1. monoclinic Ga₈Se₃Te₅ in Pm, Pm order with 53% unlike pairs: B3PW91 (remark: doubtful: it includes the strain energy of another functional's geometry) energy per atom referenced to the Pm-ordered phase with 36% unlike pairs -5.858 meV per atom